{"compound": "RbTl2ClBr2", "space_group": "Cm", "method": "MS1", "remark": "doubtful: it includes the strain energy of another functional's geometry", "E_mix (ref. Tl3ClBr2 and Rb3ClBr2, both P-3m1) [meV per atom]": 0.585}